reaction InF3(g) + e⁻ → InF2⁺(g) + F(g) + 2e⁻
functional: PBE0-D3(BJ)//ωB97X-D3(BJ)
remark: not checked against measurements
reaction threshold energy from thermochemistry at 0 K: 13.22 eV

B and Gd co-doped wurtzite AlN (16.7% and 16.7% of cation sites, respectively), stress-free, Al32B8Gd8N48 SQS supercell, one configuration
functional: PBEsol
longitudinal bulk acoustic wave velocity along the c axis, open circuit: 8.14 km/s

Cd-doped m-HfO2 (P21/c), 6.25 cat% Cd, with 3.12% compensating O vacancies, stress-free, Hf30Cd2O62 SQS supercell, one configuration
functional: r²SCAN
average clamped static dielectric constant: 17.4
minimum principal static dielectric constant (clamped, constant strain): 14.9
intermediate principal static dielectric constant (strain-clamped): 18.1
largest principal low-frequency dielectric constant, clamped (fixed strain): 19.2

wurtzite AlN with Zn on 8.33% of the cation sites and Ge on 8.33% of the cation sites, stress-free, one quasi-random Al40Zn4Ge4N48 cell
functional: LDA
longitudinal bulk acoustic wave velocity along the c axis, open circuit: 10.11 km/s